First-principles data

| crystal | system | functional | remark | Bader partial charge on the reacting O atom in the transition-state structure [e] | Bader partial charge on the reacting Ru atom in the transition-state structure [e] | Bader partial charge on the reacting C atom in the transition-state structure [e] |
|---|---|---|---|---|---|---|
| SiOCH model surface of methylated a-SiO$_{2}$ (2.8 Si-CH$_{3}$/nm², 1.4 OH/nm²) | reaction [C4H7O2]* + Ru(tmm)(CO)3 → [C4H7O2]Ru(tmm)(CO)2* + CO (Ru(tmm)(CO)3 = tricarbonyl(trimethylenemethane)ruthenium) at a full inhibitor layer of butanoic acid (bound by nPrCOOH + OH* → C4H7O2* + H2O; 0.7 per nm²), cell footprint 1.45 nm² | r2SCAN+rVV10 | an unconfirmed saddle; one patch of a glass that a learned potential made; the slab may have a lower form | -1.22 | 0.89 | 1.12 |